Calculations on a surface Si atom (bonded to Si, and to 3 O of the adsorbate; 1.7 Å below the adsorbate-free surface's top heavy atom) beside reacted RuO4 (split into ClO2Ru (with Cl from the slab, on Si) and 2 × O (on Si)) on fully Cl-covered Si(111) (one terminal Cl per top Si) (at a coverage of 0.87/nm²) with HSE06 ΔSCF on r2SCAN+rVV10 geometries (remark: its lab check passed, but had no case like this; other products may be lower) yield a BE(Si 2p3/2) relative to E_vac of the surface prior to adsorption (single-line experimental calibration) of 106.78 eV and a XPS chemical shift of Si 2p3/2 from the substrate component of 1.55 eV.
Calculations on a Si atom (bonded to 2 Cl, and to O of the surface) of intact adsorbed SiCl2 on amorphous HfO₂ with 6.7 OH groups/nm² (at a coverage of 0.84/nm²) with r2SCAN ΔSCF on r2SCAN+rVV10 geometries (remark: its lab check passed, but had no case like this; one small patch, and a learned potential made the glass; a bond of the surface opens) yield a BE(Si 2p3/2) relative to E_vac of the surface prior to adsorption (single-line experimental calibration) of 105.30 eV.
With r2SCAN ΔSCF on r2SCAN+rVV10 geometries, we obtain for a surface Si atom (bonded to 3 N, and to C of the adsorbate; 0.2 Å below the adsorbate-free surface's top heavy atom) beside reacted HfCp(NMe2)3 (split into C11H22HfN3 (on N and Si) and H (on N)) on clean (0001) surface of β-Si₃N₄ (at a coverage of 0.67/nm²) (remark: its lab check passed, but had no case like this; the surface is metastable, as it has a lower form; other products may be lower) a BE(Si 2p3/2) relative to E_vac of the surface prior to adsorption (single-line experimental calibration) of 106.07 eV, a XPS chemical shift of Si 2p3/2 from the substrate component of -0.73 eV, a Si 2p3/2 CLS in the initial-state approximation, relative to the substrate peak of -0.64 eV and a final-state component of the Si 2p3/2 CLS (referenced to the substrate line) of -0.09 eV.
Calculations on a Si atom (bonded to 2 H and 2 I, and to O of the surface) of intact adsorbed SiH2I2 on hydroxylated w-ZnO(0001) with a bridging OH coverage of 5.6 nm⁻² (at a coverage of 0.92/nm²) with PBEsol ΔSCF on r2SCAN+rVV10 geometries (remark: its lab check passed, but had no case like this; the slab has an unscreened polarization field; the slab's own field lowers the top's lines by roughly 0.2 eV against the substrate's; at best metastable, as a reacted form is lower; a bond of the surface opens) yield a BE(Si 2p3/2) relative to E_vac of the surface prior to adsorption (single-line experimental calibration) of 104.63 eV.
Calculations on a Si atom (in H2ISi; bonded to 2 H and I, and to P of the surface) of reacted SiH2I2 (split into H2ISi (on In and P) and I (on In)) on clean (110) surface of InP (at a coverage of 0.68/nm²) with PBEsol ΔSCF on r2SCAN+rVV10 geometries (remark: its lab check passed, but had no case like this; other products may be lower) yield a BE(Si 2p3/2) relative to E_vac of the surface prior to adsorption (single-line experimental calibration) of 106.12 eV.
Calculations on a Si atom (in Cl3Si; bonded to 3 Cl, and to O of the surface) of reacted SiCl4 (split into Cl3Si (on O) and Cl (on Al)) on hydroxyl-terminated alpha-Al₂O₃(1-102) with 4.1 terminal and 4.1 bridging OH groups per square nanometer (at a coverage of 0.82/nm²) with HSE06 ΔSCF on r2SCAN+rVV10 geometries (remark: its lab check passed, but had no case like this; other products may be lower) yield a BE(Si 2p3/2) relative to E_vac of the surface prior to adsorption (single-line experimental calibration) of 109.54 eV.
With r2SCAN ΔSCF on r2SCAN+rVV10 geometries, we obtain for a Si atom (bonded to H and 3 Cl) of intact adsorbed SiHCl3 on bare anatase TiO2(101) (coverage 0.86 per nm²) (remark: its lab check passed, but had no case like this; at best metastable, as a reacted form is lower) a BE(Si 2p3/2) relative to E_vac of the surface prior to adsorption (single-line experimental calibration) of 108.93 eV.
With r2SCAN ΔSCF on r2SCAN+rVV10 geometries, we obtain for a Si atom (in Cl3Si; bonded to 3 Cl, and to O of the surface) of reacted SiCl4 (split into Cl3Si (on La and O) and Cl (on La)) on clean (0001) surface of hexagonal La₂O₃ (at a coverage of 0.83/nm²) (remark: its lab check passed, but had no case like this; other products may be lower; a little less sure, as it converged slowly) a BE(Si 2p3/2) relative to E_vac of the surface prior to adsorption (single-line experimental calibration) of 108.19 eV.
Calculations on a surface Si atom (bonded to O and 2 C, and to Si of the adsorbate; 1.4 Å below the adsorbate-free surface's top heavy atom) beside reacted SiF2 (turned into CH3F2Si (with CH3 from the slab, on Si)) on silylated SiO₂ (α-cristobalite, (101) face) with 2.4 –OSi(CH₃)₃ and 2.4 residual OH per nm² (at a coverage of 0.61/nm²) with r2SCAN ΔSCF on r2SCAN+rVV10 geometries (remark: its lab check passed, but had no case like this; one of several forms of this termination; other products may be lower) yield a BE(Si 2p3/2) relative to E_vac of the surface prior to adsorption (single-line experimental calibration) of 105.78 eV, a XPS chemical shift of Si 2p3/2 from the substrate component of -2.06 eV, a Si 2p3/2 CLS in the initial-state approximation, relative to the substrate peak of -1.49 eV and a final-state component of the Si 2p3/2 CLS (referenced to the substrate line) of -0.57 eV.
Calculations on a Si atom (bonded to 3 C and Cl) of intact adsorbed SiMe3Cl on bare zinc-blende ZnS(110) (at a coverage of 0.82/nm²) with PBEsol ΔSCF on r2SCAN+rVV10 geometries (remark: its lab check passed, but had no case like this) yield a BE(Si 2p3/2) relative to E_vac of the surface prior to adsorption (single-line experimental calibration) of 106.82 eV.
With HSE06 ΔSCF on r2SCAN+rVV10 geometries, we obtain for a surface Si atom (bonded to Si and 2 Ge, and to Ga of the adsorbate; level with the adsorbate-free surface's top heavy atom) beside the adsorbed product of the step Si-H* + GaMe3 → Si-GaMe2* + CH4 on Si₀.₅Ge₀.₅(100)(2×1) surface with one hydrogen atom bonded to each end of every dimer (at a coverage of 0.82/nm²) (remark: its lab check passed, but had no case like this; one random arrangement of the alloy; the product may have lower forms) a BE(Si 2p3/2) relative to E_vac of the surface prior to adsorption (single-line experimental calibration) of 103.82 eV and a XPS chemical shift of Si 2p3/2 from the substrate component of -0.18 eV.
Calculations on a surface Si atom (bonded to 4 Ni and Si, and to O of the adsorbate; 0.1 Å above the adsorbate-free surface's top heavy atom; one of 2 alike) beside intact adsorbed Ti(OiPr)4 on clean (010)-oriented NiSi surface (Pnma convention, b shorter than a and c) (at a coverage of 0.44/nm²) with r2SCAN ΔSCF on r2SCAN+rVV10 geometries (remark: its lab check passed, but had no case like this; the thin slab distorts; the surface is metastable, as it has a lower form; partly dissociated, with a bond stretched by over 18%) yield a Si 2p3/2 BE (vs. EF, one-point calibration to experiment) of 99.98 eV, a XPS chemical shift of Si 2p3/2 from the substrate component of 0.42 eV, a Si 2p3/2 CLS in the initial-state approximation, relative to the substrate peak of 0.26 eV and a final-state component of the Si 2p3/2 CLS (referenced to the substrate line) of 0.16 eV.
With PBEsol ΔSCF on r2SCAN+rVV10 geometries, we obtain for a surface Si atom (bonded to H, Si and 4 Ti; level with the adsorbate-free surface's top heavy atom) beside reacted H2Se (split into HSe (on Si and Ti) and H (on Si and Ti)) on clean C54-TiSi₂(001) (at a coverage of 0.64/nm²) (remark: its lab check passed, but had no case like this; the thin slab distorts; the surface is metastable, as it has a lower form; other products may be lower) a Si 2p3/2 BE (vs. EF, one-point calibration to experiment) of 99.65 eV and a XPS chemical shift of Si 2p3/2 from the substrate component of 0.49 eV.